DFT results

* the reaction MoCp(CO)2(NO)* → MoCp(CO)(NO)* + CO* on Mo(110) precovered with 1.1 (Cp) per nm², 1.75 nm² cell: r²SCAN+rVV10//rev-vdW-DF2 (remark: the same calculation in rev-vdW-DF2 missed its lab check on clean surfaces' barriers; the barrier may be too high, as the path starts above the reactants' lowest state; the clean surface's value is doubtful) change in transition-state energy from the clean surface, with both energies relative to the gas 0.14 eV
* reaction Ru(chd)(CO)3* → Ru(CO)3* + chd* on Ru(0001) precovered with 7.5 H per nm², 1.59 nm² cell, chd: 1,3-cyclohexadiene: r²SCAN+rVV10//rev-vdW-DF2 (remark: the same calculation in rev-vdW-DF2 missed its lab check on clean surfaces' barriers; DFT didn't follow the whole path; the clean surface's value is doubtful) change in transition-state energy from the clean surface, with both energies relative to the gas 0.58 eV